## a bilayer of MoSSe (S-Mo-Se from the bottom) on MoSSe (Se-Mo-S from the bottom) sliding from AbA BcB to AbA CaC stacking, under a vertical pressure of 4 GPa, sites lettered from the bottom, anions in capitals
r²SCAN+rVV10 results
remark: not checked against measurements
formation energy of a shear domain wall within the FK model: 1.424 eV/nm
tensile domain wall energy γDW from the Frenkel-Kontorova model: 2.307 eV/nm
tensile domain wall thickness in the FK model: 4.14 nm